gaseous NiF(acac), name: (acetylacetonato)fluoronickel by ωB97M-V//ωB97X-D3(BJ) (remark: not checked against measurements; the double hybrid and the other functionals disagree) => vertical electron affinity 1.00 eV
amorphous In2O3, In atom (bonded to 4 O; to 5 O without the defect; 2.58 Å from the defect) at an O vacancy holding one H (charge +1; as H on metal; the missing O was bonded to 4 In; nearest metals In at 2.0 Å, In at 2.5 Å, In at 2.6 Å, In at 3.0 Å and In at 3.7 Å) by HSE06 on r²SCAN geometries (remark: such values missed their lab check, which had only other elements; a learned potential made the glass) => quadrupole coupling C_Q of ¹¹⁵In -326 MHz
ordered Ge₀.₂₅Si₀.₇₅ (P4̄m2, #115), Er atom occupying a Ge lattice site, ordered phase of the alloy by HSE06 (remark: may be too deep; this method missed its lab check; 4f levels left out) => transition level above valence band (0/-1) 0.34 eV, transition level below conduction band (0/-1) 0.58 eV
CuAl2 (I4/mcm), H-O pair (interstitial H and interstitial O), θ phase structure, 96-site supercell, 1.04 Å apart, sharing 2 host neighbours, H beside 3 Al, O beside 3 Al by RPBE on rescaled r²SCAN geometries (remark: not checked against measurements) => binding energy (positive if they attract) -1.464 eV
isolated neutral S–Zn diatomic system, pair energy minus the sum of the isolated-atom energies, lowest state found by scalar-relativistic LDA (remark: not checked against measurements) => interaction energy (0.2 Å apart) 9074.3 eV, interaction energy (0.25 Å apart) 5663.0 eV, interaction energy (0.3 Å apart) 3669.0 eV, interaction energy (0.35 Å apart) 2459.9 eV, interaction energy (0.4 Å apart) 1715.6 eV, interaction energy (0.45 Å apart) 1243.0 eV
Mo(110) (clean surface), surface Mo atom (bonded to H and 10 Mo; level with the adsorbate-free surface's top heavy atom; one of 2 alike) beside reacted Mo(C6H6)2 (split into C12H11Mo (on Mo) and H (on Mo)), θ = 0.89 nm⁻² by RPBE ΔSCF on r²SCAN+rVV10 geometries (remark: its lab check passed, but had no case like this; other products may be lower) => core-level Mo 3d5/2 binding energy (from the Fermi level, calibrated to one measured line) 227.70 eV, core-level Mo 3d5/2 binding-energy shift (relative to the substrate's own line) -0.19 eV
amorphous phase of In-Ga-Zn-O with 1:1:4 cation stoichiometry, Zn atom (bonded to 4 O; 3.29 Å from the defect) at interstitial H (charge -1; as a hydroxyl; nearest metals Ga at 2.4 Å, Zn at 2.5 Å, Zn at 2.6 Å, Ga at 2.8 Å and Ga at 3.0 Å) by r2SCAN (remark: such values missed their lab check; a learned potential made the glass; it may ionize in a larger cell; metals trap two of the electrons, and in HSE06 such forms are almost never as stable as charge +1) => quadrupole coupling C_Q of ⁶⁷Zn 13.9 MHz, field-gradient asymmetry η 0.74
aqueous cleavage of the Si-N bond of Si(NH2)2F-NHSiH3 (a cluster model of silicon nitride) by acetic acid, 3 added explicit waters, c(etchant) = 1 mol/L, along the associative path by ωB97M-V/SMD//B3LYP-D4 (remark: this method missed its lab check) => Gibbs energy of the fourth transition state relative to the separated reactants (Si-O forms, 25 °C) -13.9 kJ/mol, Gibbs energy of the fourth intermediate relative to the separated reactants (adduct, 25 °C) -42.1 kJ/mol, Gibbs energy of the fifth intermediate relative to the separated reactants (adduct, 25 °C) -5.9 kJ/mol, Gibbs energy of the sixth transition state relative to the separated reactants (H transfer, 25 °C) -1.8 kJ/mol, Gibbs energy of the sixth intermediate relative to the separated reactants (adduct, 25 °C) -11.0 kJ/mol, Gibbs energy of the seventh transition state relative to the separated reactants (Si-N breaks, 25 °C) 3.5 kJ/mol
carbon-depositing step CCHCHC* → CHCHC* + C* on the (0001) face of ruthenium by r²SCAN+rVV10//rev-vdW-DF2 (remark: not checked against measurements) => reaction energy (each species adsorbed separately) 0.14 eV
Re single atom on a free-standing 1H-MoS2 monolayer with a single O-for-S substitution in the top S layer, landing site for approach from below by r²SCAN+rVV10 => Bader charge of Re 0.68 e, Hirshfeld moment of Re 1.67 μB, net spin moment 3 μB, shortest Re-S distance 2.21 Å, shortest Re-Mo distance 2.82 Å
Li2PdIn (F-43m, cubic) by PBEsol (remark: not checked against measurements) => electron-phonon coupling constant λ 0.371, transport electron-phonon coupling constant λ_tr 0.379, logarithmic average phonon energy ω_log 11.6 meV
the gas-phase dissociative electron attachment e⁻ + SiCpCl3 → SiCpCl2 + Cl⁻ by B2GP-PLYP-D3(BJ)//ωB97X-D3(BJ) (remark: not checked against measurements) => thermochemical threshold energy at 0 K 1.19 eV
Si(100)-(2×1), with one F on each dimer atom, etch step (*Si)SiF3 + Cl2(g) → *SiCl + SiClF3(g) (Cl2 breaking the last Si-Si back bond; once the site has reacted with 2 F2), 1.18 nm² cell by rev-vdW-DF2//r²SCAN+rVV10 (remark: not checked against measurements; may include the relief of strain in an etched pit) => reaction energy (from the separated reactants to the separated products) -2.97 eV
low-density amorphous structure of InGaZnO4 at 5.24 grams per cubic centimetre, Ga atom (neighbours O at 1.85, 1.86, 1.88 and 1.91 Å; nearest metal Ga at 3.00 Å; 4.52 Å from the defect) at an O vacancy (charge +1; the missing O was bonded to 2 Ga and 1 Zn; nearest metals Ga at 1.6 Å, Ga at 1.8 Å, Zn at 2.0 Å, Zn at 3.1 Å and Ga at 3.7 Å) by LAK on r²SCAN geometries (remark: not checked against measurements; a learned potential made the glass; the isotropic part lacks core polarization; this form is never the stable one in HSE06) => isotropic ⁶⁹Ga hyperfine coupling 50.7 MHz, principal ⁶⁹Ga hyperfine value (smallest in size) 46.5 MHz, principal ⁶⁹Ga hyperfine value (middle in size) 46.9 MHz, principal ⁶⁹Ga hyperfine value (largest in size) 58.8 MHz
AlCu<sub>3</sub> (Pmmn), Cl dopant on an Al site, with the a axis shorter than b by r²SCAN + defect scattering theory (remark: not checked against measurements) => residual resistivity in the dilute limit (averaged over directions) 14.4 μΩ cm per at.%, residual resistivity in the dilute limit (along a) 11.6 μΩ cm per at.%, residual resistivity in the dilute limit (along b) 16.2 μΩ cm per at.%, residual resistivity in the dilute limit (along c) 15.4 μΩ cm per at.%
Ge-Ge scission by OH⁻(aq) (Ge model cluster: Ge(GeH3)F2-GeH3), 3 added explicit waters, c(etchant) = 1 mol/L, along the associative path by LC-ωPBE-D3(BJ)/SMD//B3LYP-D4 (remark: this method missed its lab check; no saddle was found, so a constrained structure stands in for it) => Gibbs energy of the second transition state relative to the separated reactants (Ge-Ge breaks, 25 °C) 74.4 kJ/mol